InSbS3 (#62) / DSH / computed energy gap: 2.40 eV
rock-salt MgSe (Fm-3m) / DFT-HSE06 (remark: without LO-TO splitting) / ω_max(Γ): 183 1/cm
IrBiTe (#29) / DFT-PBEsol / VRH shear modulus G: 71.03 GPa / aggregate Young's modulus Y (VRH): 179.2 GPa / Poisson's ratio νH in the Hill approximation: 0.262 / polycrystalline longitudinal sound velocity: 4.168 km/s / transverse elastic wave velocity in the polycrystal: 2.368 km/s
Sr5CaAg4Zn2 (C2/m), at 8 GPa / DFT-HSE06 / V/N: 24.7 A^3/atom
BaHfAs2 (#194) / DFT-PBEsol / bulk modulus B0: 70 GPa
Be2Mg2STe3 (#115) / DD-RSH-CAM / computed lowest direct bandgap: 3.106 eV
In3SbTe2 (#71), under an applied pressure of 1.5 GPa / DFT-PBEsol / electronic density of states near the Fermi level (within about 0.2 eV): 0.281 states/eV per atom
Bi4O7 (#2), -2% (001) biaxial strain / DFT-PBEsol (remark: doubtful) / static dielectric constant κ: 37.5